Computed values

LiPb2CeSe4 [P2/m, monoclinic]; r2SCAN+rVV10; net moment 0.00 μB/atom
Cs2MnVSe4 [Fddd, orthorhombic]; r2SCAN+rVV10; net moment 0.00 μB/atom
CaLaY2Co [P4/mmm, tetragonal]; r2SCAN; net moment 0.00 μB/atom
CaLa2C [P-3m1]; r2SCAN; net moment 0.00 μB/atom
diyttrium carbide electride; rVV10; net moment 0.12 μB/atom
Ca3Ga2 [P4/mbm, tetragonal]; r2SCAN; net moment 0.00 μB/atom
Sr2NiSi [R3m, rhombohedral]; r2SCAN+rVV10; net moment 0.00 μB/atom
FeVSe3 [P21]; r2SCAN+rVV10; net moment 0.00 μB/atom
C26H22Cl2IrN6 [P-1]; r2SCAN+rVV10; net moment 0.00 μB/atom
La5Ge6 [Cmmm, orthorhombic]; r2SCAN; net moment 0.00 μB/atom
Cs6I2Br3 [C2/m, monoclinic]; r2SCAN+rVV10; net moment 0.00 μB/atom
SrLaCu [Pmma, orthorhombic]; r2SCAN; net moment 0.00 μB/atom